DFT results

1. Ni12P5 (I4/m): r2SCAN ħω_p (intraband, unscreened) 3.18 eV, minimum Drude plasma frequency over polarization directions 2.98 eV, −Re(ε)/Im(ε) at a wavelength of 633 nm 0.15, solar-weighted absorptance of an optically thick sample 44 %, VLT (10 nm film) 28 %, mean imaginary dielectric constant ε₂ due to interband transitions at wavelengths of 800 to 2500 nm 35
2. PtCuAgIn (F-43m): r2SCAN ħω_p (intraband, unscreened) 8.07 eV, lowest plasmon energy 11.90 eV, −Re(ε)/Im(ε) at a wavelength of 633 nm 1.6, solar-weighted absorptance of an optically thick sample 23 %, VLT (10 nm film) 49 %, mean imaginary dielectric constant ε₂ due to interband transitions at wavelengths of 800 to 2500 nm 17
3. Y2CuGe3 (Pmm2): r2SCAN ħω_p (intraband, unscreened) 4.04 eV, minimum Drude plasma frequency over polarization directions 3.50 eV, lowest plasmon energy 15.20 eV, −Re(ε)/Im(ε) at a wavelength of 633 nm 0.01, solar-weighted absorptance of an optically thick sample 45 %, VLT (10 nm film) 24 %
4. CoPt5Cu4 (P4/mmm): r2SCAN ħω_p (intraband, unscreened) 6.31 eV, minimum Drude plasma frequency over polarization directions 4.98 eV, −Re(ε)/Im(ε) at a wavelength of 633 nm 0.70, solar-weighted absorptance of an optically thick sample 29 %, VLT (10 nm film) 25 %, hyperbolic bandwidth 0.00 eV
5. Ca4Zn (I4/mmm): r2SCAN ħω_p (intraband, unscreened) 4.18 eV, minimum Drude plasma frequency over polarization directions 3.98 eV, lowest plasmon energy 3.96 eV, transparency bandwidth above the plasmon resonance 0.00 eV, −Re(ε)/Im(ε) at a wavelength of 633 nm 2.0, solar-weighted absorptance of an optically thick sample 27 %
6. YRh2Si2 (P4/nmm): r2SCAN ħω_p (intraband, unscreened) 4.37 eV, minimum Drude plasma frequency over polarization directions 3.04 eV, lowest plasmon energy 18.76 eV, −Re(ε)/Im(ε) at a wavelength of 633 nm 0.03, solar-weighted absorptance of an optically thick sample 41 %, VLT (10 nm film) 33 %
7. CaSnSb (P4/nmm): r2SCAN+rVV10 ħω_p (intraband, unscreened) 4.06 eV, minimum Drude plasma frequency over polarization directions 2.27 eV, lowest plasmon energy 13.39 eV, solar-weighted absorptance of an optically thick sample 53 %, VLT (10 nm film) 36 %, hyperbolic bandwidth 0.18 eV
8. Pt5CuAg2 (I4/mmm): r2SCAN ħω_p (intraband, unscreened) 4.59 eV, minimum Drude plasma frequency over polarization directions 3.09 eV, −Re(ε)/Im(ε) at a wavelength of 633 nm 0.74, solar-weighted absorptance of an optically thick sample 28 %, VLT (10 nm film) 20 %, hyperbolic bandwidth 0.00 eV
9. BaCuSnAs2 (C2/m): r2SCAN+rVV10 ħω_p (intraband, unscreened) 2.38 eV, minimum Drude plasma frequency over polarization directions 1.85 eV, lowest plasmon energy 12.70 eV, solar-weighted absorptance of an optically thick sample 59 %, VLT (10 nm film) 30 %, hyperbolic bandwidth 0.00 eV
10. Ba2HfNbN4 (P4mm): r2SCAN ħω_p (intraband, unscreened) 2.71 eV, minimum Drude plasma frequency over polarization directions 2.28 eV, lowest plasmon energy 12.11 eV, solar-weighted absorptance of an optically thick sample 73 %, VLT (10 nm film) 85 %, hyperbolic bandwidth 0.00 eV
11. TiMnRhPt (F-43m): r2SCAN ħω_p (intraband, unscreened) 4.48 eV, lowest plasmon energy 12.11 eV, solar-weighted absorptance of an optically thick sample 44 %, VLT (10 nm film) 19 %, mean imaginary dielectric constant ε₂ due to interband transitions at wavelengths of 800 to 2500 nm 28
12. SrRh4Sn6 (I-42m): r2SCAN ħω_p (intraband, unscreened) 2.87 eV, minimum Drude plasma frequency over polarization directions 1.91 eV, lowest plasmon energy 14.38 eV, solar-weighted absorptance of an optically thick sample 51 %, VLT (10 nm film) 18 %, hyperbolic bandwidth 0.00 eV
13. AuSnSe2 (R-3m): r2SCAN+rVV10 ħω_p (intraband, unscreened) 3.28 eV, minimum Drude plasma frequency over polarization directions 2.85 eV, lowest plasmon energy 1.14 eV, interband absorption edge 1.59 eV, transparency bandwidth above the plasmon resonance 0.45 eV, solar-weighted absorptance of an optically thick sample 68 %
14. SrPd2P (Pnma): r2SCAN ħω_p (intraband, unscreened) 2.34 eV, minimum Drude plasma frequency over polarization directions 1.33 eV, lowest plasmon energy 13.49 eV, solar-weighted absorptance of an optically thick sample 57 %, VLT (10 nm film) 34 %, hyperbolic bandwidth 0.00 eV
15. SrAu4In5 (C2/m): r2SCAN ħω_p (intraband, unscreened) 4.54 eV, minimum Drude plasma frequency over polarization directions 3.27 eV, lowest plasmon energy 10.33 eV, −Re(ε)/Im(ε) at a wavelength of 633 nm 0.53, solar-weighted absorptance of an optically thick sample 31 %, VLT (10 nm film) 22 %
16. SrCa2YAu4 (R-3m): r2SCAN ħω_p (intraband, unscreened) 4.88 eV, minimum Drude plasma frequency over polarization directions 4.44 eV, lowest plasmon energy 10.95 eV, −Re(ε)/Im(ε) at a wavelength of 633 nm 1.2, solar-weighted absorptance of an optically thick sample 33 %, VLT (10 nm film) 62 %